Within r2SCAN, TiBaNa₂O₄ (space group I-42m, tetragonal) is found to have a specific heat at constant volume at 298 K of 0.549 J g⁻¹ K⁻¹.
Within r2SCAN+rVV10, ReO₂F₃ (space group P2₁/c, monoclinic) is found to have a specific heat at constant volume at 298 K of 0.408 J g⁻¹ K⁻¹.
Within r2SCAN, Li₂Si₂O₅ (space group Ccc2, orthorhombic) is found to have a specific heat at constant volume at 298 K of 0.939 J g⁻¹ K⁻¹.
Within r2SCAN, half-Heusler GaPtTa is found to have a specific heat at constant volume at 298 K of 0.159 J g⁻¹ K⁻¹.
Within r2SCAN, NbTaCu₆S₈ (space group P-4m2, tetragonal) is found to have a specific heat at constant volume at 298 K of 0.395 J g⁻¹ K⁻¹.
Fe(NH₃)₂C₂O₄ (space group C2/c, monoclinic) was studied in r2SCAN+U+rVV10, where its specific heat at constant volume at 298 K equals 1.04 J g⁻¹ K⁻¹.
Within r2SCAN+rVV10, Ga₃AsSe₃ (space group Cm, monoclinic) is found to have a specific heat at constant volume at 298 K of 0.314 J g⁻¹ K⁻¹.
Within r2SCAN+rVV10, gamma-SeO₂ (space group Pmc2₁, orthorhombic) is found to have a specific heat at constant volume at 298 K of 0.509 J g⁻¹ K⁻¹.
Within r2SCAN, cotunnite-type CaH2 (space group Pnma) is found to have a specific heat at constant volume at 298 K of 0.895 J g⁻¹ K⁻¹.
Cu2MnSiS4 (space group Pmn21) was studied in r2SCAN, where its specific heat at constant volume at 298 K equals 0.518 J g⁻¹ K⁻¹.
CoMn(PO4)2 (space group P21/m) was studied in r2SCAN+U, where its specific heat at constant volume at 298 K equals 0.642 J g⁻¹ K⁻¹.
Within r2SCAN, ThH₂S₃O₁₂ (space group P-1, triclinic) is found to have a specific heat at constant volume at 298 K of 0.507 J g⁻¹ K⁻¹.
TeO2 (space group C2/c) was studied in r2SCAN+rVV10, where its specific heat at constant volume at 298 K equals 0.358 J g⁻¹ K⁻¹.
Na₂Ca₂C₃O₉ (space group Amm2, orthorhombic) was studied in r2SCAN, where its specific heat at constant volume at 298 K equals 0.857 J g⁻¹ K⁻¹.
Sc4C3 (space group I-43d) was studied in r2SCAN, where its specific heat at constant volume at 298 K equals 0.635 J g⁻¹ K⁻¹.
Al₂Mg₂Se₄S (space group P-3m1, trigonal) was studied in r2SCAN+rVV10, where its specific heat at constant volume at 298 K equals 0.451 J g⁻¹ K⁻¹.
Within r2SCAN, BeSiAsP (space group Cc, monoclinic) is found to have a specific heat at constant volume at 298 K of 0.545 J g⁻¹ K⁻¹.
Within r2SCAN, CdRhF6 (space group R-3) is found to have a specific heat at constant volume at 298 K of 0.511 J g⁻¹ K⁻¹.
Sn₃TiO₈ (space group Immm, orthorhombic) was studied in r2SCAN, where its specific heat at constant volume at 298 K equals 0.417 J g⁻¹ K⁻¹.
Within r2SCAN, Zn2P2S7 (space group C2) is found to have a specific heat at constant volume at 298 K of 0.560 J g⁻¹ K⁻¹.
Within r2SCAN, NaMgF3 (space group Pnma) is found to have a specific heat at constant volume at 298 K of 1.01 J g⁻¹ K⁻¹.
C6H6NO8PrS (space group P-1) was studied in r2SCAN+rVV10, where its specific heat at constant volume at 298 K equals 0.688 J g⁻¹ K⁻¹.
Within r2SCAN, In2Ti2O7 (space group C2/m) is found to have a specific heat at constant volume at 298 K of 0.475 J g⁻¹ K⁻¹.
Ba₃OTe₂ (space group Pnma, orthorhombic) was studied in r2SCAN+rVV10, where its specific heat at constant volume at 298 K equals 0.211 J g⁻¹ K⁻¹.